Computed values

trigonal PbGe14Si [P3m1, no. 156], under an applied pressure of 3 GPa
functional: r²SCAN
lattice parameter a: 3.986 Å
c-axis length: 26.40 Å
density ρ: 5.723 g/cc
average nearest-neighbour interatomic distance: 2.432 Å
shortest center-to-vertex distance in the Pb coordination polyhedron: 2.592 Å
longest center-to-vertex distance in the Pb coordination polyhedron: 2.686 Å